First-principles data

Formula; Symmetry; Method; Result
Ca2PdN; Cmcm, orthorhombic; DFT-r2SCAN; "average Bader volume of Ca 13.6 Å^3; average Bader volume of Pd 28.5 Å^3; average Bader volume of N 20.0 Å^3"
Ta2WSi2; P4/mbm; DFT-r2SCAN; "smallest silicon–silicon separation d_min 2.41 Å; W–Si nearest-neighbor distance 2.56 Å; Ta–Si nearest-neighbor distance 2.57 Å"
K2SrCu2Cl6; C2/m; r2SCAN+rVV10; "electron effective mass mn* (density of states) 0.49 mₑ; NC (300 K) 8.5e+18 cm^-3; energy difference between the first and second conduction bands 0.91 eV; hole eff. mass 5.1 mₑ; valence band DOS mass 5.9 mₑ; Nv at 300 K 3.6e+20 cm^-3"
ScZr2Ni3; P4/mmm, tetragonal; DFT-r2SCAN; "CIELAB lightness L* 71; colour parameter a* 1; color parameter b* 2; C* value in CIELAB color space 3"